compound	symmetry	theory	result	expt.
TlI	Fd-3m	r2SCAN+rVV10	calculated least direct gap 1.47 eV	TlI (Cmcm): band gap = 2.79 eV
Rb2HgPdF6	#14	r2SCAN	calculated least direct gap 1.25 eV	-
CoF4	#109	r2SCAN+U	calculated least direct gap 1.41 eV	-
MgS	P63mc	HSE06	calculated least direct gap 4.53 eV	-
Rb2CuRhI6	Fm-3m	HSE06	calculated least direct gap 0.39 eV	-
CaSiF6	#148	HSE06	calculated least direct gap 9.73 eV; density 2.50 g/cm³; energy above competing phases -68 meV/atom	CaSiF6 (phase not stated): density = 2.66 g/cm³ (291 K)
K2VAsO5	#26	r2SCAN	calculated least direct gap 3.28 eV	-
ordered W0.5Mo0.5O3	#146	HSE06	calculated least direct gap 3.59 eV	-
Hg2Si5O12	#81	PBE	calculated least direct gap 3.91 eV	-
LaCoO3	#6	HSE06	calculated least direct gap 2.48 eV; density 5.92 g/cm³	LaCoO3 (R-3c): density = 7280 kg/m³ (298 K, from lattice constants); LaCoO3 (perovskite, R-3c): band gap = 0.8 eV (approximate value)
alpha-BiB3O6	#5	HSE06	calculated least direct gap 5.14 eV	-
Tl2HgSnTe4	#121	HSEsol	calculated least direct gap 0.72 eV; density 8.10 g/cm³; energy above competing phases -22 meV/atom	-